DFT results

the gas-phase dissociative ionization e⁻ + BMe2(OtBu) → BMe(OtBu)⁺ + CH3 + 2 e⁻ was studied in PBE0-D3(BJ)//ωB97X-D3(BJ) (remark: not checked against measurements), where its thermochemical reaction threshold ΔE(0 K) equals 9.45 eV.
C on Al's site next to Zn on Al's site in α-Al2O3 in R-3c (charge +2, C1 symmetry, atom: the defect's C, with 3 O as neighbours) was studied in DFT (r2SCAN), where its maximum eigenvalue of the atom's 3×3 on-site Hessian block (all other atoms frozen) equals 70.1 eV/Å², its middle eigenvalue of the on-site force-constant matrix with all other atoms held fixed equals 64.1 eV/Å² and its on-site IFC (softest axis, other atoms fixed) equals 23.7 eV/Å².
Within rev-vdW-DF2, cyclo[CH2CH2CHCHCH] adsorbed on Rh(211) is found to have a d(C_ads–Rh_surf), shortest of 2.10 Å and a d$_{max}$(C-C) within the adsorbate of 1.55 Å.
The reaction Ru(chd)(CO)3 → Ru(chd)(CO)2* + CO (Ru(chd)(CO)3 = tricarbonyl(1,3-cyclohexadiene)ruthenium) at a full inhibitor layer of acetic acid (bound by AcOH + NH2* → C2H3O2* + NH3; 4.3 per nm²), less one molecule per cell, on amorphous Si$_3$N$_4$ surface with 4.3 NH$_2$ nm⁻² and 4.3 NH nm⁻² (surface cell area 1.16 nm², p = 10 Pa) was studied in transition-state theory on HSE06-D3(BJ)//r2SCAN+rVV10 (remark: not checked against measurements; an unconfirmed saddle; its edge-sharing tetrahedra may be unusually reactive; one patch of a glass that a learned potential made; the slab has a lower form; with estimated vibrations), where its log10(net TOF / s⁻¹) at 150 °C, without competing reactions equals -12.3, its log10(net TOF / s⁻¹) at 250 °C, without competing reactions equals -10.0 and its log10(net TOF / s⁻¹) at 350 °C, without competing reactions equals -8.5.
The reaction RuCp2 → C10H9Ru* + H* (by C-H scission, on the surface's metal atoms; RuCp2 = bis(cyclopentadienyl)ruthenium) at a full inhibitor layer of butylphosphonic acid (bound by BuPO3H2 → PC4H10O3* + ½ H2; 5.6 per nm²) on bare TiN(100) surface (surface cell area 1.78 nm², p = 10 Pa) was studied in transition-state theory on r2SCAN+rVV10 (remark: not checked against measurements; a surface atom is drawn up, over an unknown barrier; from a constrained structure, not a true saddle; its electronic state is in doubt; with estimated vibrations), where its log10 of the attempt frequency for reaction from the adsorbed state in s⁻¹ at 250 °C equals 12.8 and its log10[k(250 °C)/s⁻¹] for the adsorbed precursor state reacting equals -91.7.
gaseous HfI(NMe2)⁻ (doublet, anion of: (dimethylamido)iodohafnium) was studied in ωB97X-D3(BJ), where its zero-point energy equals 2.205 eV.
An O atom (bonded to 1 In, 1 Ga and 2 Zn; 3.21 Å from the defect) at an O vacancy (charge +2; the missing O was bonded to 2 Ga and 1 Zn; nearest metals Ga at 2.1 Å, Zn at 2.2 Å, Ga at 2.6 Å, Zn at 3.0 Å and In at 3.2 Å) in InGaZnO$_4$ in the amorphous state was studied in DFT (r2SCAN) (remark: such values missed their lab check; a learned potential made the glass), where its C_Q (e²qQ/h) of ¹⁷O equals -2.82 MHz and its η (EFG) equals 0.30.
Within r2SCAN on HSE06 geometries, the Al–F complex (Al$_\text{Si}$–F$_\text{i}$) in quartz (SiO$_2$) in P3$_2$21, #154 (charge +1, spin 1/2, about C1 symmetry, nucleus: O with 1 Si at 1.66 Å and 1 Al at 1.74 Å, with the most spin) (remark: a lower, rearranged state exists; HSE06, which gave the structure, may spread the hole too far) is found to have a spin-up minus spin-down electron count in the atom's Voronoi cell of 0.394 electrons.
the gas-phase reaction Sn(NEt2)4 + HF → SnF(NEt2)3 + HNEt2 was studied in ωB97M(2)//PBE0-D3(BJ) (remark: not checked against measurements; the reactants first form a complex; the barrier from the reactants' complex may be much higher), where its one-step enthalpic barrier at 298 K, measured from the isolated reactants equals -50.2 kJ/mol.
tetragonal Nb$_3$Si was studied in RPBE//rev-vdW-DF2, where its formation energy per atom equals -0.4 eV/atom.
Within ωB97X-D3(BJ), the reaction TaI$_5$(g) + SiH$_3$N(CH$_3$)$_2$(g) → Ta(N(CH$_3$)$_2$)I4(g) + SiH$_3$I(g) (ligand exchange) is found to have a ΔS$_r$(T = 298 K, P = 1 bar) of 2.3 J/(mol K) and a zero-point vibrational energy contribution to the heat of reaction of -0.6 kJ/mol.
Within LAK on r2SCAN geometries, a Ga atom (with a share of the trapped electrons; neighbours O at 1.94, 1.97 and 1.98 Å; nearest metal Zn at 2.46 Å; 1.47 Å from the defect) at an O vacancy (charge 0; the missing O was bonded to 1 In, 1 Ga and 2 Zn; nearest metals Ga at 1.5 Å, Zn at 1.5 Å, Zn at 2.3 Å, In at 2.7 Å and Ga at 3.4 Å) in amorphous In-Ga-Zn oxide (In:Ga:Zn = 1:3:2) (remark: such values missed their lab check; a learned potential made the glass) is found to have a ⁷¹Ga quadrupolar coupling constant C_Q of -27.5 MHz and a η (EFG) of 0.41.
Within PBEsol ΔSCF on r2SCAN+rVV10 geometries, a C atom (in C3H7Cl2Si; bonded to 2 H, C and Si) of reacted Si(nPr)Cl3 (split into C3H7Cl2Si (on O and Zr) and Cl (on Zr)) on hydroxyl-covered monoclinic ZrO$_2$($\bar{1}$11) with a bridging OH density of 4.5 × 10¹⁴ cm⁻² (adsorption density 0.75 nm⁻²) (remark: its lab check passed, but had no case like this; other products may be lower) is found to have a C 1s binding energy (referenced to the vacuum level of the adsorbate-free surface, calibrated to one measured line) of 288.65 eV.
the gas-phase ion-pair formation e⁻ + InH2(SMe) → InH(SMe)⁺ + H⁻ + e⁻ was studied in B2GP-PLYP-D3(BJ)//ωB97X-D3(BJ) (remark: not checked against measurements), where its thermochemical reaction threshold ΔE(0 K) equals 9.04 eV.
Within PBE0-D3(BJ), the gas-phase reaction Sb(NEtMe)3 → SbH(NEtMe)2 + MeN=CHMe (remark: not checked against measurements) is found to have a ΔH‡_298K for a single step of 235.1 kJ/mol and an entropy change from reactants to transition state at 298 K and 1 bar, one step of -2 J/(mol K).
Within transition-state theory on rev-vdW-DF2//r2SCAN+rVV10, the reaction [O]* + MoO2Cl2 → Cl* + [O]MoO2Cl* at a full inhibitor layer of pivalic acid (bound by tBuCOOH → C5H9O* + O* + ½ H2; 2.6 per nm²) on bare Mo(110) surface (surface cell area 1.54 nm², p = 10 Pa) (remark: not checked against measurements; from a constrained structure, not a true saddle; the product can fall back, so it assumes a further step that takes 1 s; the top may be a constrained point on the way into the layer; with estimated vibrations) is found to have a log10(net TOF / s⁻¹) at 250 °C, without competing reactions of -5.8, a log10(net TOF / s⁻¹) at 400 °C, without competing reactions of -7.7 and a log10(net TOF / s⁻¹) at 550 °C, without competing reactions of -8.9.
A C-for-Ga substitution (CGa) in ordered Ga$_{0.125}$Al$_{0.875}$N in Cm, #8 (ordered alloy) was studied in r2SCAN with HSE06 band edges (remark: a charge may not be stable; the host's gap may be too narrow; this method missed its lab check), where its (+/0) donor level above the valence band equals 3.79 eV, its (+/0) donor level below the conduction band equals 1.44 eV, its (0/-) acceptor level above the valence band equals 4.00 eV and its (0/-) acceptor level below the conduction band equals 1.23 eV.
The band of the Si-C stretch of CH3 bonded to Si (mixed with the wag of SiH2 bonded to C and Si; one mode per cell) at the reacting site after the step SiH3CH3(g) → SiH2CH3* + H* (at two bonded surface atoms (bare Si and bare Si)) on otherwise H-terminated Si(110) (lateral cell size 1.3 nm²) was studied in r2SCAN+rVV10 (remark: the product may have lower forms), where its average length of the bonds undergoing the stretching vibration equals 1.874 Å, its Cartesian interatomic force constant along the bond equals 14.1 eV/Å² and its portion of the band attributable to the stated motion equals 60 %.
Within DFT (r2SCAN), rock salt AlN with Ca on 4.17% of the cation sites and Si on 4.17% of the cation sites (stress-free, one quasi-random Al44Ca2Si2N48 cell) (remark: the same calculation in r2SCAN+rVV10 missed its lab check) is found to have a relative energy (wurtzite phase = 0) of 392.0 meV per formula unit.
a free-standing (101) film of 6 cation layers cut from tetragonal (P42/nmc) HfO2 (indexed on a 3.6 × 3.6 × 5.2 Å cell, bare, doped with 1 La for Hf and 1 F for O per 45 Å² cell, dopants in the second cation layer) was studied in r2SCAN+rVV10 (remark: this method missed its lab check; the doped film is only metastable; the doped film is only metastable with the dopants in the middle), where its E$_{seg}$(La) relative to mid-slab sites (negative if the segregated site is preferred) equals -0.543 eV per La.
Within DFT (PBEsol), Gd-substituted Ga$_{0.75}$Sc$_{0.25}$N in the layered hexagonal phase, kept flat, with Gd at 4.17% cation-site occupancy (fully relaxed Ga$_{34}$Sc$_{12}$Gd$_2$N$_{48}$ supercell, one special quasi-random structure) (remark: not checked against measurements) is found to have a relative energy (wurtzite phase = 0) of 227.0 meV per formula unit.
The (111) intrinsic stacking fault in Ge in Fd$\bar{3}$m, #227 (short repeat cell) was studied in PBEsol on r2SCAN geometries (remark: the same calculation in r2SCAN missed its lab check on alloys), where its fault energy per unit area equals 69.5 mJ/m².
the gas-phase dissociation SiOClBr → SiClBr + O was studied in ωB97M-V//ωB97X-D3(BJ) (remark: not checked against measurements), where its energy required to break the bond at T = 0 K equals 5.35 eV.
Within DFT (LDA), Mg/Ti co-substituted wurtzite Al$_{0.67}$Sc$_{0.33}$N with cation-site fractions of 2.08% Mg and 2.08% Ti (0 GPa, one Al$_{30}$Sc$_{16}$TiMgN$_{48}$ quasirandom supercell, spatially uniform +P to −P switching through P6_3/mmc) (remark: not checked against measurements) is found to have a transition-state energy for polarization switching, relative to the initial polar state of 35.0 meV per formula unit, an energy of the switched state referenced to the as-built state, dopants staying on the same sites of 6.2 meV per formula unit and a spontaneous polarisation along c, taken as half the switched charge of 105.3 μC/cm2.